Simulation summary

- sphalerite (zinc(II) sulfide), ε_biax = -1.2% in the (001) plane: DFT-PBEsol lowest Γ-point phonon frequency excluding acoustic modes (imaginary reported as negative) 283.6 1/cm
- Pd4C in Pm-3m: PET-OMat-S (machine-learned potential) formation energy 0.22 eV/atom